r2SCAN meta-GGA predicts that Os7Sc4Ge6 (space group Im-3m, cubic) has a maximum on-site magnetic moment of 0.17 μB, a saturation magnetisation μ_0M_s of 0.05 T and an absolute value of the spin polarization at E_F of 12 %.
GW (G0W0@HSE06) predicts that Bi2Sr2Se5 (space group P-3m1, trigonal) has a calculated band gap of 1.51 eV.
r2SCAN+U gives NiBaO2 (space group Cmcm, orthorhombic) a magnetic moment of 0.00 μB/atom.
r2SCAN meta-GGA predicts that Al4Fe3Mn2 (space group I4/mmm, tetragonal) has a ΔE_f of -0.22 eV atom⁻¹.
r2SCAN meta-GGA gives KSbTeO6 (space group Imma) a magnetic moment of 0.00 μB/atom.
r2SCAN meta-GGA predicts that AlSI (space group Pca21, orthorhombic) has a bulk modulus B of 11 GPa.
HSE06 hybrid DFT gives BaTl2O2 (space group R-3m, rhombohedral) a calculated direct gap E_g^dir of 2.58 eV.
HSE06 hybrid DFT predicts that VTiO3 (space group R-3, rhombohedral) has an average volume per atom of 10.4 Å³ per atom.
r2SCAN meta-GGA gives NiYSi (space group Pnma, orthorhombic) an average volume per atom of 17.0 Å³ per atom.
r2SCANh gives monoclinic Cu2GeS3 (space group Cc, monoclinic) a magnetic moment of 0.00 μB/atom.
r2SCAN meta-GGA predicts that the (001) facet of Au2Pd7Ta3 (space group I4/mmm, tetragonal) (another cut) has a γ_surf of 2.04 J m⁻².
r2SCAN+rVV10 predicts that the (001) facet of Ga2Mo (space group Fddd, orthorhombic) has a γ_surf of 1.86 J m⁻².